formula; symmetry; experiment; theory; remark; E_form [eV per atom]
Cd5S2Te3; I-4m2; -; DFT-r2SCAN; -; -0.64
Hf2Se8TiZr; C2/m; -; BEEF-vdW; doubtful: it includes the strain energy of another functional's geometry; -1.25
CdZnS2; I-42d; -; PET-OMat-S (machine-learned potential); -; -0.73
trigonal As2Mg3; -; As2Mg3 (phase not stated): formation enthalpy = -371.5 kJ/mol (298 K); DFT-PBEsol; -; -0.61
FeGaSn; F-43m; -; DFT-HSE06; "not the ground state; doubtful"; 0.67
C2Ge2Mn3V; P3m1; -; DFT-PBEsol; -; -0.27
Ta6RuCo; Pm-3; -; DFT-HSE06; -; -0.13
Ru2Ti; Fd-3m; -; TPSS; doubtful: it includes the strain energy of another functional's geometry; -0.13
MgYZn2Pb; I-4m2; -; DFT (LDA); -; -0.27
Cd2Cu; P4/mmm; -; DFT-HSE06; doubtful: it includes the strain energy of another functional's geometry; 0.00
CaGeNi4P2; P4/mmm; -; PET-OMat-S (machine-learned potential); -; -0.62
Lu2FeZnO6; R-3; -; DFT-PBEsol; -; -2.40
CuIn2PS2; I-4m2; -; PET-OMat-S (machine-learned potential); -; -0.40
MgHfRh4Zn2; P4/mmm; -; GAM; -; -0.66
BaO3Pd; P6_322; -; SevenNet-l3i5 (machine-learned potential); -; -1.35
In3Ti4; P6/mmm; -; rMS-RPBEl; -; -0.06